Computed values

According to PBEsol, harmonic, orthorhombic ZrGe (space group Cmcm) (element: Ge) has a minimum PBEsol ω_opt at Γ (< 0 if imaginary) of 42 1/cm, a highest Γ-point phonon frequency without LO-TO splitting (PBEsol) of 261 1/cm, a PBEsol frequency of the softest cell-doubling mode (negative values denote imaginary modes) of 24 1/cm, a PBEsol frequency of the most unstable phonon mode (negative, or 0 if no mode is unstable) of 0 1/cm, a maximum phonon frequency (PBEsol) of 262 1/cm and a mean vibrational frequency calculated with the PBEsol functional of 176 1/cm.
At the PBEsol, harmonic level, trigonal SrMgBiH (space group P3m1) (element: Sr) shows a minimum PBEsol ω_opt at Γ (< 0 if imaginary) of 82 1/cm, a highest Γ-point phonon frequency without LO-TO splitting (PBEsol) of 980 1/cm, a PBEsol frequency of the softest cell-doubling mode (negative values denote imaginary modes) of 24 1/cm, a PBEsol frequency of the most unstable phonon mode (negative, or 0 if no mode is unstable) of 0 1/cm, a maximum phonon frequency (PBEsol) of 1069 1/cm and a mean vibrational frequency calculated with the PBEsol functional of 274 1/cm.